With r²SCAN+rVV10, we obtain for the potassium copper uranium telluride K2Cu2UTe4 (C2/m) a main component Vzz of the EFG tensor at K of -0.63 ×10²¹ V/m², a ηQ(K) of 0.10, an unsigned quadrupole coupling constant (QCC) of K of 0.919 MHz, a position of the highest-frequency peak in the potassium NQR spectrum of 0.460 MHz, a main component Vzz of the EFG tensor at Cu of 1.43 ×10²¹ V/m² and a ηQ(Cu) of 0.91.
Calculations on C7H4N4O3Zn (P21/c) with r²SCAN+rVV10 yield an average volume per atom of 9.8 Å³/atom.
Calculations on intermetallic SrMgSn3 (I-4m2) with DFT-r2SCAN yield an elastic constant C11 of 45.2 GPa, an elastic constant C12 of 30.2 GPa, an elastic constant C13 of 37.0 GPa, an elastic constant C33 of 66.4 GPa, an elastic constant C44 of 2.1 GPa and an elastic constant C66 of 7.4 GPa.
Calculations on intermetallic Ag8AuZn2 (C2/m) with DFT-r2SCAN yield a Re(ε) at 633 nm of -19 and an imaginary dielectric function ε2(633 nm) of 2.8.
Calculations on the copper sulfide Cu3S2 (P-421m) with DFT-r2SCAN yield an elastic constant C11 of 153 GPa, an elastic constant C12 of 67.4 GPa, an elastic constant C13 of 83.5 GPa, an elastic constant C33 of 135 GPa, an elastic constant C44 of 31.3 GPa and an elastic constant C66 of 25.8 GPa.
With r²SCAN+rVV10, we obtain for Ca2Sr2As2O (I4/mmm) an average electron effective mass of 0.28 m₀.
Calculations on intermetallic La3Fe2Al3 (C2/m) with DFT-r2SCAN yield a mean-field critical temperature of 841 K, a Curie-Weiss temperature θCW of 841 K and a total magnon bandwidth W_mag of 529 meV.
With r²SCAN+U, we obtain for the potassium zinc iron fluoride KZnFeF6 (Imma) an a-axis hole mass mh,a of 1.1 m₀, a hole effective mass along the c axis of 1.9 m₀ and a hole effective mass along b of 3.9 m₀.
With DFT-r2SCAN, we obtain for the 119Sn Mössbauer spectrum of BaSn(AsO4)2 (C2/m) a Sn IS vs. CaSnO3 or SnO2 of -0.07 mm/s, a quadrupolar splitting for Sn of 0.39 mm/s, a main component Vzz of the EFG tensor at Sn of -4.69 ×10²¹ V/m² and a ηQ(Sn) of 0.11.
With DFT-r2SCAN, we obtain for intermetallic Ti5Ni6Al (Immm) an average volume per atom of 13.0 Å³/atom.
Calculations on C16H16N4 (P-1) with r²SCAN+rVV10 yield an average volume of carbon atoms by Bader partitioning of 8.5 Å^3, an average volume of hydrogen atoms by Bader partitioning of 6.4 Å^3 and an average volume of nitrogen atoms by Bader partitioning of 20.1 Å^3.
Calculations on intermetallic Co3RhIr12 (P4/mmm) with DFT-r2SCAN yield a magnetic moment per atom of 0.00 μ_B/atom.
With DFT-r2SCAN, we obtain for LaRhAs (P63/mmc) an optical absorption per unit volume of a small spherical particle in water between 400 and 700 nm of 20 μm²/μm³ and an optical absorption per unit volume of a small spherical particle in water between 700 and 1350 nm of 6.7 μm²/μm³.
Calculations on CeSbO4Cl (C2/m) with r²SCAN shifted to the HSE06 gap yield a direct optical absorption onset E_onset at 1 μm⁻¹ of 2.90 eV, a computed absorption onset energy minus bandgap of 0.02 eV, a direct optical absorption onset E_onset at 10 μm⁻¹ of 2.98 eV, an α at 589 nm (direct transitions only) of 0.00 per μm and a η_max of an ideal 0.5 μm thick solar cell (direct transitions only) of 5.8 %.
Calculations on intermetallic Zr5AlSn3 (P63/mcm) with DFT-r2SCAN yield a Re(ε) at 633 nm of 6.4 and an imaginary dielectric function ε2(633 nm) of 20.
With r²SCAN+U, we obtain for the lithium molybdenum oxide Li2MoO3 (C2/m) a VB1–VB2 splitting in the spin channel of the VBM of 0.00 eV.
Calculations on C12H28Cl2CuN4O10 (P-1) with DFT-HSE06 yield a computed direct band gap of 4.40 eV.
With DFT-r2SCAN, we obtain for LaC6N9 (Cmcm) a first-neighbor distance r(C–N) of 1.17 Å and a first-neighbor distance r(La–N) of 2.58 Å.
With DFT-r2SCAN, we obtain for BaCuGaGe2 (I-4m2) an average net Bader charge per Ba atom of 1.23 e, an average net Bader charge per Cu atom of -0.12 e, an average net Bader charge per Ga atom of 0.12 e and an average net Bader charge per Ge atom of -0.61 e.
With r²SCAN+rVV10 shifted to the HSE06 gap, we obtain for InTlGeCl6 (P312) an ordinary refractive index at 589 nm of 2.00 and a n (E ∥ c, λ = 589 nm) of 1.99.
Calculations on La2TeF4 (R-3m) with DFT-r2SCAN yield an average volume of lanthanum atoms by Bader partitioning of 18.6 Å^3, an average volume of tellurium atoms by Bader partitioning of 39.9 Å^3 and an average volume of fluorine atoms by Bader partitioning of 12.4 Å^3.
Calculations on intermetallic HfNi4Ag (F-43m) with DFT-r2SCAN yield an elastic constant C11 of 305 GPa, an elastic constant C12 of 142 GPa and an elastic constant C44 of 104 GPa.
With DFT-r2SCAN, we obtain for the sodium neptunium fluoride NaNp2F9 (Pnma) an electron effective mass along c of 11 m₀, an electron effective mass me* along the a direction of 18 m₀ and a me* along b of 22 m₀.
With r²SCAN+rVV10, we obtain for the thallium terbium bismuth selenide Tl2TbBiSe4 (P2/m) a hole effective mass at 7° from the normal to the ab plane of 0.24 m₀ and an effective mass of holes in the plane normal to that direction of 0.49 m₀.